DFT results

compound & case & functional & remark & result \\
\hline
interstitial sodium atom at the interface of SiO2 grown on (001)-oriented Si0.75Ge0.25 & 0.83×10¹⁴ per cm² & r²SCAN & an idealized interface; this method failed its lab check & segregation energy (from the interior of Si0.75Ge0.25) -2.46 eV \\
Al in place of Si at the interface of ScSi(010) on Si(001) & 1.69×10¹⁴ per cm² & HSE06 & a nearly equal site gives another shift; the reference site may not be converged; a lone dopant may differ; an idealized interface; the same calculation in r2SCAN failed its lab check & segregation energy (from the interior of Si) -1.29 eV; segregation energy (from the interior of ScSi) -0.98 eV; partition energy (inside ScSi less inside Si) -0.30 eV \\
Sn-doped MoSi2(001)/Si(110) interface (Sn on Si site) & 1.59×10¹⁴ per cm² & r²SCAN & the contact is strongly strained; an idealized interface; this method failed its lab check & segregation energy (from the interior of Si) -0.58 eV; segregation energy (from the interior of MoSi2) -1.83 eV; partition energy (inside MoSi2 less inside Si) 1.25 eV \\
P in place of Sb at the interface of InAs on GaSb(001) & 1.33×10¹⁴ per cm² & r²SCAN & - & segregation energy (from the interior of GaSb) -0.12 eV; shift of the band offsets (InAs less GaSb) 0.02 eV \\
In-on-Ge or In-on-Si substitutional defect at the interface of SiO2 on (001) Si0.75Ge0.25 & 1.66×10¹⁴ per cm² & HSE06 & an idealized interface; this method failed its lab check & segregation energy (from the interior of Si0.75Ge0.25) -0.12 eV \\
Bi-doped NiGe(010)/Ge(001) interface (Bi on Ge site) & 1.55×10¹⁴ per cm² & HSE06 & the reference site may not be converged; an idealized interface; the same calculation in r2SCAN failed its lab check & segregation energy (from the interior of Ge) -1.09 eV; segregation energy (from the interior of NiGe) -0.92 eV; partition energy (inside NiGe less inside Ge) -0.17 eV \\
Mn-on-Ga or Mn-on-In substitutional defect at the interface of In0.5Ga0.5As on (001) InP & 1.43×10¹⁴ per cm² & r²SCAN & - & segregation energy (from the interior of InP) -0.08 eV; segregation energy (from the interior of In0.5Ga0.5As) 0.05 eV; partition energy (inside In0.5Ga0.5As less inside InP) -0.13 eV \\
Mg in place of Ga at the interface of ErAs(001) on GaAs(001), ending in As & 1.56×10¹⁴ per cm² & HSE06 & an idealized interface; the same calculation in r2SCAN failed its lab check on Si and Ge & segregation energy (from the interior of GaAs) -0.29 eV \\
S substituting for Si at the Si(110)/SiO2 interface (abrupt model) & 1.59×10¹⁴ per cm² & r²SCAN & another sort of site lies lower; an idealized interface; this method failed its lab check & segregation energy (from the interior of Si) -1.84 eV; potential step from the dopant (rise of SiO2's bands against Si's) -0.51 eV \\
Cl_i at the NiGe(212)/Ge(001) interface & 1.55×10¹⁴ per cm² & r²SCAN & another sort of site lies lower; the contact is strongly strained; an idealized interface; this method failed its lab check & segregation energy (from the interior of Ge) -2.08 eV; segregation energy (from the interior of NiGe) -3.16 eV; partition energy (inside NiGe less inside Ge) 1.08 eV \\
Ge in place of Si at the interface of TiSi(001) on Si(111) & 1.95×10¹⁴ per cm² & HSE06 & the contact is strongly strained; an idealized interface; the same calculation in r2SCAN failed its lab check & segregation energy (from the interior of Si) -0.09 eV; segregation energy (from the interior of TiSi) -0.31 eV; partition energy (inside TiSi less inside Si) 0.22 eV \\
Al in place of Ge or Si at the interface of SiO2 on Si0.75Ge0.25(001) & 1.66×10¹⁴ per cm² & r²SCAN & an idealized interface; this method failed its lab check & segregation energy (from the interior of Si0.75Ge0.25) -0.92 eV \\
Mg-on-Al or Mg-on-Ga substitutional defect at the interface of AlN on (0001) GaN & 2.85×10¹⁴ per cm² & r²SCAN & - & segregation energy (from the interior of GaN) -0.07 eV; segregation energy (from the interior of AlN) -0.24 eV; partition energy (inside AlN less inside GaN) 0.17 eV \\
B in place of Si at the interface of SiO2 on Si(001), graded model & 0.42×10¹⁴ per cm² & r²SCAN & a nearly equal site gives another shift; an idealized interface; this method failed its lab check & segregation energy (from the interior of Si) -0.11 eV \\
As_Si at the SiO2/Si(001) interface, interface model with a dimer & 0.84×10¹⁴ per cm² & r²SCAN & an idealized interface; this method failed its lab check & segregation energy (from the interior of Si) -0.21 eV \\
Ti dopant on the interfacial W site of the WSi2(110)/Si(001) contact & 1.12×10¹⁴ per cm² & HSE06 & another sort of site lies lower; an idealized interface; the same calculation in r2SCAN failed its lab check & segregation energy (from the interior of WSi2) -0.25 eV; shift of the electron barrier (doped less clean) -0.04 eV \\
P in place of N at the interface of AlN on GaN(0001) & 2.85×10¹⁴ per cm² & HSE06 & - & segregation energy (from the interior of GaN) 0.00 eV; segregation energy (from the interior of AlN) -1.36 eV; partition energy (inside AlN less inside GaN) 1.36 eV \\
Pt in place of Ni at the interface of NiSi2(110) on Si(110) & 1.59×10¹⁴ per cm² & r²SCAN & another sort of site lies lower; an idealized interface; this method failed its lab check & segregation energy (from the interior of NiSi2) -0.36 eV; shift of the electron barrier (doped less clean) 0.01 eV \\
interstitial hydrogen atom at the interface of SiO2 grown on (001)-oriented Si0.5Ge0.5 & 1.62×10¹⁴ per cm² & r²SCAN & another sort of site lies lower; a nearly equal site gives another shift; an idealized interface; this method failed its lab check & segregation energy (from the interior of Si0.5Ge0.5) -0.32 eV; potential step from the dopant (rise of SiO2's bands against Si0.5Ge0.5's) -0.13 eV \\
C49-TiSi2(010) contact to Si0.5Ge0.5(001) with interstitial Cl at the interface & 1.62×10¹⁴ per cm² & HSE06 & a lone dopant may differ; an idealized interface; the same calculation in r2SCAN failed its lab check & segregation energy (from the interior of Si0.5Ge0.5) -2.99 eV; segregation energy (from the interior of C49-TiSi2) -6.82 eV; partition energy (inside C49-TiSi2 less inside Si0.5Ge0.5) 3.83 eV; shift of the electron barrier (doped less clean) 0.20 eV \\
Y-for-Ni substitution at the NiSi0.5Ge0.5(10-1)/Si0.5Ge0.5(111) interface & 1.88×10¹⁴ per cm² & HSE06 & another sort of site lies lower; a lone dopant may differ; an idealized interface; the same calculation in r2SCAN failed its lab check & segregation energy (from the interior of NiSi0.5Ge0.5) -2.12 eV; shift of the electron barrier (doped less clean) -0.13 eV \\
NiSi2(001)/Si(001) interface with Ge substituted for Si & 1.69×10¹⁴ per cm² & r²SCAN & an idealized interface; this method failed its lab check & segregation energy (from the interior of Si) 0.00 eV; segregation energy (from the interior of NiSi2) -0.56 eV; partition energy (inside NiSi2 less inside Si) 0.56 eV; shift of the electron barrier (doped less clean) -0.01 eV \\
Sb_Si substitutional impurity at the CoSi2(001)∥Si(001) interface, half-monolayer Co structure & 0.84×10¹⁴ per cm² & r²SCAN & the contact is strongly strained; the reference site may not be converged; an idealized interface; this method failed its lab check & segregation energy (from the interior of Si) -0.78 eV; segregation energy (from the interior of CoSi2) -1.28 eV \\
NiGe(001)/Ge(001) interface with C substituted for Ge & 1.03×10¹⁴ per cm² & HSE06 & another sort of site lies lower; the contact is strongly strained; an idealized interface; the same calculation in r2SCAN failed its lab check & segregation energy (from the interior of Ge) -0.72 eV; segregation energy (from the interior of NiGe) -1.62 eV; partition energy (inside NiGe less inside Ge) 0.90 eV \\